| Crystal | Symmetry | Case | Theory | Remark | Result |
|---|---|---|---|---|---|
| amorphous Ga-Zn-O with Ga:Zn = 2:1 | - | Ga atom (neighbours O at 1.84, 1.86 and 1.89 Å; H at 1.56 Å; nearest metal Ga at 2.78 Å; 1.56 Å from the defect) at an O vacancy holding one H (charge -1; as H on metal; the missing O was bonded to 3 Ga; nearest metals Ga at 1.2 Å, Ga at 1.8 Å, Ga at 2.8 Å, Ga at 2.9 Å and Zn at 3.5 Å) | r²SCAN | such values missed their lab check; a learned potential made the glass; metals trap two of the electrons | quadrupole coupling C_Q of ⁷¹Ga 25.0 MHz; field-gradient asymmetry η 0.63 |
| Ga7AlAs8 | F-43m, No. 216 | Zn incorporated on the Ga sublattice, site 24g of an ordered alloy, 4 As neighbours, ⟨d⟩ = 2.46 Å | DD-RSH-CAM | this method missed its lab check | highest stable charge 0.00 e; lowest stable charge -1 e |
| 4H-SiC(0001) with one H on each top Si atom, after adsorbing 4.1 HF per nm² | - | 0.98 nm² surface cell | r2SCAN+rVV10 | a rebuilt layer, which a real surface needn't reach; on the hexagonally stacked one of this polytype's two terraces | number of broken back bonds in the cell 5 |
| clean (010) surface of β-Ga2O3 | - | surface Ga atom (bonded to 3 O, and to N of the adsorbate; 0.2 Å below the adsorbate-free surface's top heavy atom; one of 2 alike) beside the adsorbed product of the step Hf(NMe2)4 → Hf(NMe2)3* + NMe2*, 0.73 nm⁻² coverage | r2SCAN on r2SCAN+rVV10 geometries | the surface is metastable, as it has a lower form; the product may have lower forms | Bader charge of Ga (ground state) 1.81 e; Bader charge of Ga (with the core hole, counting its charge) 2.15 e |
| β-Si3N4(10-10) covered with NH2 (4.5 nm⁻²) and NH (4.5 nm⁻²) | - | band of the antisymmetric C-H stretch of CH3 bonded to Si (6 modes per cell) at the reacting site after the step N-H* + SiMe3(NMe2) → N-SiMe3* + HNMe2, cell area 1.3 nm² | r2SCAN+rVV10 | the product may have lower forms | mean length of the stretching bonds 1.094 Å; Cartesian force constant between the bond's two atoms (along the bond) 30.0 eV/Å² |
| amorphous HfOF2 | - | ligand transfer F* + Si(CH3)4 → CH3* + SiF(CH3)3, which hands CH3 to a top Hf atom (originally bonded to 6 F), 1.39 nm² cell | RPBE//r2SCAN+rVV10 | r2SCAN+rVV10 missed its lab check on barriers; a higher saddle may lie on the way; one site of one small amorphous model; the barrier may be largely the molecule's release from another site | activation barrier (from the adsorbed state) 2.01 eV; transition-state energy (relative to the separated reactants) 2.31 eV; reverse barrier (from the adsorbed products) 1.32 eV; overall barrier (largest rise from any state to a later one, desorption included) 2.31 eV |
| the gas-phase ion-pair formation e⁻ + WO2(OtBu)2 → WO2(OtBu)⁻ + OtBu⁺ (rearranged) + e⁻ | - | - | PBE0-D3(BJ)//ωB97X-D3(BJ) | not checked against measurements | thermochemical threshold energy at 0 K 8.74 eV |
| m-zirconia | - | O vacancy defect next to Y incorporated on the Zr sublattice, charge 0, spin 1/2, on the O site with 3 Zr at a mean 2.09 Å, about C1 symmetry, nucleus: Y with 6 O at 2.16 to 2.29 Å, part of the defect, 4.08 Å from the atom with the most spin | r2SCAN on HSE06 geometries | - | net spin on the atom (in its Voronoi cell) 0.141 electrons |
| gaseous TaF4(OtBu) | - | name: (tert-butoxo)tetrafluorotantalum | binary-encounter-Bethe (BEB) theory on G0W0 levels//ωB97X-D3(BJ) | not checked against measurements | electron-impact ionization rate coefficient (Maxwellian electrons, kT = 2 eV) 1.2e-16 m³/s; electron-impact ionization rate coefficient (Maxwellian electrons, kT = 3 eV) 1.6e-15 m³/s; electron-impact ionization rate coefficient (Maxwellian electrons, kT = 5 eV) 1.5e-14 m³/s; electron-impact ionization rate coefficient (Maxwellian electrons, kT = 10 eV) 1.1e-13 m³/s |
| HCOOH* → CHOH* + O* on Ru(0001) at a MeCp precoverage of 1.9 nm⁻² | - | surface cell area 1.59 nm² | rev-vdW-DF2 | not checked against measurements; an adsorbed state may be short-lived | reaction energy (each species adsorbed separately) -0.55 eV |
| a-In–Ga–Zn–O with cation ratio In:Ga:Zn = 1:4:1 | - | Zn atom (bonded to 3 O; to 4 O without the defect; 1.92 Å from the defect) at an O vacancy (charge 0; the missing O was bonded to 1 Ga and 2 Zn; nearest metals Zn at 1.5 Å, Ga at 1.7 Å, Zn at 1.9 Å, Ga at 3.2 Å and In at 3.6 Å) | LAK on r2SCAN geometries | such values missed their lab check; a learned potential made the glass; includes a lasting rearrangement of the glass; the sign means little, as η is near 1 | quadrupole coupling C_Q of ⁶⁷Zn -29.6 MHz |
| amorphous In-Zn oxide (In:Zn = 1:1) | - | Zn atom (bonded to 4 O; 2.56 Å from the defect) at interstitial H (charge -1; as a hydroxyl; nearest metals Zn at 2.6 Å, Zn at 2.6 Å, In at 2.7 Å, In at 2.7 Å and Zn at 3.0 Å) | HSE06 on r2SCAN geometries | such values missed their lab check; a learned potential made the glass; it may ionize in a larger cell; metals trap two of the electrons, and in HSE06 such forms are almost never as stable as charge +1; includes a lasting rearrangement of the glass; the sign means little, as η is near 1 | quadrupole coupling C_Q of ⁶⁷Zn 33.2 MHz |
| amorphous In-Ga oxide (In:Ga = 2:1) | - | O atom (bonded to 1 In and 2 Ga; 2.88 Å from the defect) at an O vacancy holding one H (charge +1; as H on metal; the missing O was bonded to 2 In and 2 Ga; nearest metals Ga at 1.8 Å, In at 2.2 Å, Ga at 2.3 Å, In at 2.4 Å and Ga at 3.4 Å) | r²SCAN | not checked against measurements; a learned potential made the glass; the structure isn't a minimum in HSE06; without the cell's charged background, about 0.2 eV higher per unit of positive charge; with the core hole its sign may differ | initial-state O 1s binding-energy shift (relative to its element's mean in the defect-free film) -0.24 eV; initial-state O 1s binding-energy shift (relative to the same atom without the defect) 0.12 eV |
| monoclinic hafnium oxide | P2_1/c, No. 14 | Si incorporated on the Hf sublattice next to Sc incorporated on the Hf sublattice, q = -1 | r²SCAN | - | Bader charge of Hf (one atom 4.3 Å from the defect's centre) 2.65 e; Bader charge of O (one atom 4.3 Å from the defect's centre) -1.30 e; Bader charge of Hf (one atom 4.4 Å from the defect's centre) 2.64 e; Bader charge of Hf (one atom 4.9 Å from the defect's centre) 2.65 e |
| W(001)/Hf0.5Zr0.5O2 (orthorhombic)/W(001) + 6.0 O/nm² | - | N on O's site (1.3 Å outside the electrode's outer plane that the polarization points away from; nearest its centre are N at 0.0 Å, W at 1.9 Å and W at 2.1 Å) in a stack | PBEsol on r2SCAN geometries | atoms' shifts narrowly missed their lab check; one small model of the interface; the stack has a lower, rebuilt form | initial-state Hf 4f binding-energy shift caused by the defect (one atom 3.6 Å from the defect's centre) -0.03 eV; initial-state O 1s binding-energy shift caused by the defect (mean over 2 atoms 3.6 Å from the defect's centre) -0.02 eV |
| RhCl(PF3)2* → RhCl(PF3)* + PF3* on Rh(211) precovered with 5.6 Cl atoms/nm² | - | surface cell area 1.78 nm² | harmonic transition-state theory on RPBE//rev-vdW-DF2 | may be too fast, as any rise to the separated fragments isn't counted | log10 of the reaction probability per collision from the gas (300 °C, if the layer doesn't block it) -5.2 |
| Ag(111) surface carrying 27.8 adsorbed oxygen atoms per nm², with no termination before adsorption | - | 0.86 nm² surface cell | r2SCAN+rVV10 | a rebuilt layer, which a real surface needn't reach; the slab may be too thin | mean Bader charge before the modification (surface Ag bonded to 2 O of the added atoms) 0.01 e; mean Bader charge after the modification (surface Ag bonded to 2 O of the added atoms) 0.47 e; mean length of the intact back bonds to Ag before the modification (surface Ag bonded to 2 O of the added atoms) 2.881 Å; mean length of the intact back bonds to Ag after the modification (surface Ag bonded to 2 O of the added atoms) 3.053 Å |
| I loss from SiBrI3* to give SiBrI2* and I* on the Si-terminated (210) facet of HfSi (axis convention b < c < a) | - | - | harmonic transition-state theory on RPBE//rev-vdW-DF2 | it probably has a faster way to split; a reactant or product has no intact minimum | log10 of the backward rate constant in s⁻¹ (300 °C, per site at unit coverages) 6.3 |
| H/Si(100)-(2×1) at 1 ML coverage (one H on each dimerized Si) | - | band of the C-H stretch of CH bonded to two C (2 modes per cell) at the reacting site after the step Si-H* + Ir(acac)3 → Si-Ir(acac)2* + Hacac, cell area 1.2 nm² | r2SCAN+rVV10 | not checked against measurements; the product may have lower forms | infrared intensity (per cell, field normal to the surface) 3.1 km/mol |
| amorphous In-Ga-O with In:Ga = 1:5 | - | Ga atom (neighbours O at 1.84, 1.87 and 1.87 Å; H at 1.54 Å; nearest metal Ga at 3.13 Å; 1.54 Å from the defect) at an O vacancy holding two H (charge 0; as two H on metals; the missing O was bonded to 1 In and 2 Ga; nearest metals Ga at 2.0 Å, In at 2.0 Å, Ga at 2.4 Å, Ga at 3.0 Å and Ga at 3.2 Å) | LAK ΔSCF on r2SCAN geometries | not checked against measurements; a learned potential made the glass | core-level Ga 2p binding-energy shift (relative to its element's mean in the defect-free film) 0.10 eV |
| Hf(OH)4(H2O)2 + C6H9N3O2 = Hf(C6H8N3O2)(OH)3(H2O) + 2 H2O (aqueous) | - | ligand, in any protonation state: L-histidinate | PBE0-D3(BJ)/SMD//B3LYP-D4 with no outer waters | not checked against measurements, and ωB97M-V/SMD's mean absolute error on binding constants is 9.3 log units | log10 of the equilibrium constant at 25 °C 6.7 |
| α-alumina | - | Li incorporated on the Al sublattice, μ_tot(q = -1) = 1 μB, μ_tot(q = -2) = 0 μB | HISS | the carrier changes its orbital on the way; such barriers missed their lab check, and real ones can be far lower | Marcus capture barrier (hole capture at charge -2) 0.02 eV |
| NbB2 | P6/mmm | interstitial Cl, most stable site, Cl next to 1 B | r²SCAN | the real crystal is probably full of vacancies, unlike this ideal one | shortest Cl-B distance 1.73 Å; distance of Cl from the nearest ideal B site 1.17 Å |
| rhodium silicide | Pnma, No. 62 | Mo diffusion by exchange with a vacancy, Rh-substitutional, in a pair with V_Rh, axes chosen so that c > a > b, rich limits at Δμ_i = 0 or zero vacancy formation energy, whichever is reached first, without other compounds | optB86b-vdW on r2SCAN geometries | the same calculation in r2SCAN missed its lab check; an upper bound; diffusion in real samples may be far faster | activation energy of diffusion with equilibrium vacancies (Rh-rich) 5.14 eV; activation energy of diffusion with equilibrium vacancies (Si-rich) 3.57 eV |